Calculated properties

compound; symmetry; case; theory; remark; result
clean As-terminated Si(001)-(2×1); -; reaction In (adatom) + As (top layer) → In (top layer) + As (adatom) (an adatom's exchange into the top layer), cell cross-section 2.36 nm² parallel to the surface; r2SCAN+rVV10; not checked against measurements; energy change of the reaction 0.77 eV
interstitial Zn near the a-SiO2/a-InGaZnO4 interface (model 2); -; 3.9 Å into the amorphous SiO2 from interface 2, bonded to 3 O at charge +2, unbonded at charge 0; HISS; "one site in one model; shallow levels aren't counted; its depth differs with its charge"; Fermi-level-independent charge state in the band gap of amorphous InGaZnO4 2 e
Si-terminated C49-TiSi2(021) slab with O in a subsurface interstitial position; -; axes a < c < b, the most weakly bound atom of an adsorbed layer of 9.8 O atoms/nm² (8 per cell), with the others left on the surface, most stable site up to 2.37 Å deep; rev-vdW-DF2; "the real surface would probably be partly covered by its own adatoms; the layer reconstructs the surface, and other reconstructions may be lower; a whole plane shifted sideways, so it may depend on the slab's size; metastable, as a structure with another adatom moved lies over 1 eV lower"; "vertical position of O above the clean surface's outermost atoms -0.69 Å; nearest-neighbor O–Si distance 1.71 Å; nearest-neighbor O–Ti distance 2.10 Å; shortest distance from this oxygen atom to another oxygen atom of the layer 2.52 Å; partial charge on O from Bader analysis -1.62 e"
OH-terminated m-HfO2(001) (7.6 bridging OH nm⁻²); -; "B atom (in B2H6; bonded to 3 H, and to O of the surface) of reacted B2H6 (rearranged), adsorbed at an areal density of 0.95/nm²"; PBEsol ΔSCF on r2SCAN+rVV10 geometries; "its lab check passed, but had no case like this; other products may be lower"; B 1s binding energy (referenced to the vacuum level of the adsorbate-free surface, calibrated to one measured line) 195.08 eV
complex between the products HfH3(CH3O) and CH3OH of the gas-phase HfH2(CH3O)2 + H2 protolysis; -; 2S+1 = 1; ωB97X-D3(BJ); -; "relative entropy at 298 K and 1 bar (vs. separated reactants) -121.6 J/(mol K); Hirshfeld charge of the first reactant fragment 0.02 e"
polar orthorhombic (Pca21) ZrO2 with Nd on 6.25% of the cation sites and compensating vacancies on 1.56% of the O sites; -; (001) film at 0% biaxial strain, one quasi-random Zr30Nd2O63 cell, uniform polarization reversal with oxygen crossing the cation planes, through Pbcm; r2SCAN+rVV10; 4f levels left out; "cell volume per cation at the saddle point 33.76 Å3; computed band gap (at the transition state) 3.75 eV"
amorphous Hf2Si2O5N2; -; reaction Si-O + HCl → Si-Cl + H-O of one molecule with one Si-O bond, mean over 3 typical bonds; rev-vdW-DF2 on r2SCAN+rVV10 geometries; "the same calculation in r2SCAN+rVV10 missed its lab check on reaction energies; a learned potential made the glass; the search is unsure in glasses with a metal; many such bonds gave no path; at some sites the attacked bond doesn't fully break"; energy of reaction from the separated gas molecule and glass, negative when energetically favored 2.11 eV
short-circuited TiN(111)/Pca2_1-Hf0.5Zr0.5O2(001)/TiN(111) heterostructure with each electrode terminated by its Ti plane; -; 8 cation planes thick, ordered alloy, rock-salt TiN strained to fit the film, abrupt single-domain model, polarization counted from cubic fluorite, with Ru in place of the metal of the electrode's first plane at its top interface, at the bottom electrode; RPBE on r2SCAN+rVV10 geometries; "the same calculation in r2SCAN+rVV10 missed its lab check; includes any change in the interface's bonding"; n-type SBH difference between polarization states (away from minus toward the electrode) 0.70 eV
interstitial O near the interface of Al2O3 on Si(001); -; 1.9 Å into the Si from interface 2, the lower (001) face of Si against Al2O3, bonded to 2 Si at charge 0, bonded to 2 Si at charge -2; HSE06; one site in one model; "net magnetic moment (spin only) in charge state 0 0.00 μ_B; shortest bond length of the O atom, to Si, charge state 0 1.629 Å; atomic charge of O in the intrinsic atomic orbital basis, charge state 0 -0.90 e"
reaction Al(N(CH3)2)(dmap)* → Al(dmap)* + N(CH3)2* on Al/Cu-terminated θ-CuAl2(101); -; dmap: 1-dimethylamino-2-propoxide; RPBE//rev-vdW-DF2; -; activation barrier relative to the adsorbed reactant 0.57 eV
interstitial H close to the interface between an h-BN overlayer and monolayer WSe2; -; monolayer WSe2, 0.5 Å from interface 2, N CN = 1 at q = +1, B CN = 1 at q = -1; HSE06+D3(BJ); "one site in one model; a metastable level; includes a wider rearrangement of the stack; not converged with the cell's size; this method missed its lab check; includes rebonding"; "vertical 0→+1 CTL above the VBM of 1L WSe2 0.27 eV; E_rel (q: 0 → +1, after the vertical transition) 1.32 eV; configuration-coordinate difference ΔQ between the +1 and 0 charge states 4.3 amu^½ Å"
bare α-Al2O3(1-102); -; ordered monolayer of the thiol C10H5F17S (R-SH → RS* + H*, R = 1H,1H,2H,2H-perfluorodecyl, H* on a surface anion); optB88-vdW on rev-vdW-DF2 geometries; "not checked against measurements; a small difference, which magnifies errors"; "differential reaction energy per molecule from 2.05 to 2.74 molecules/nm² (negative = favorable) -2.6 eV; differential reaction energy per molecule from 2.74 to 3.08 molecules/nm² (negative = favorable) -0.9 eV"
wurtzite AlN; P63mc; point defect Ir_Al, q = +2; PBEsol (partly with r2SCAN force constants) + T-matrix; "not checked against measurements; the defect's scattering is probably a little low; a charged defect's resonance can depend on the cell's size; from a small supercell, whose images affect the defect strongly"; lowest phonon resonance frequency (sharp or broad resonance) in the scattering phase shifts 2.2 THz
scission of surface-bound Al(CH3)3 into surface-bound Al(CH3)2 and CH3 on Ru(0001) predosed with O to 9.8 atoms/nm²; -; 1.02 nm² of surface per periodic cell; r2SCAN+rVV10//rev-vdW-DF2; "the same calculation in rev-vdW-DF2 missed its lab check on clean surfaces' barriers; an adsorbed state may be short-lived; no saddle, as the path falls straight to the products"; barrier along the proposed path, relative to the adsorbed reactant 0.09 eV
splitting of surface-bound RuCl2(CO)3 into adsorbed RuCl(CO)3 and one chlorine adatom on the aluminum-terminated (100) face of RuAl precovered with 13.0 hydrogen atoms per square nanometer; -; 1.07 nm² of surface per periodic cell; harmonic transition-state theory on r2SCAN+rVV10//rev-vdW-DF2; "the same calculation in rev-vdW-DF2 missed its lab check on clean surfaces' barriers; the layer rearranges into a higher form than its reference, and a lower one may exist; any barrier to entering the layer is left out; may be too fast, as any rise to the separated fragments isn't counted"; log10 of the probability of reaction per impinging gas molecule at 300 °C, provided the layer does not block it 0.0
a-InGaZnO (In:Ga:Zn = 3:1:1); -; "O atom (neighbours Ga at 1.88 Å (which has 4 O), Zn at 2.14 Å (4 O), In at 2.14 Å (5 O), In at 2.18 Å (6 O); 2.6 Å from the defect) at an O vacancy (charge 0; the missing O was bonded to 2 In and 2 Zn; nearest metals Zn at 1.4 Å, Zn at 1.5 Å, In at 2.4 Å, In at 2.6 Å and Zn at 3.6 Å), smeared by 1 eV, energy axis anchored to the peak position measured for ZnO"; r2SCAN with half a core hole; "not checked against measurements; a learned potential made the glass"; "O K-edge σ_abs at peak 1 of 2 1.11 Mb; O K-edge XANES peak height (absolute cross section, 2nd of 2 peaks) 1.09 Mb"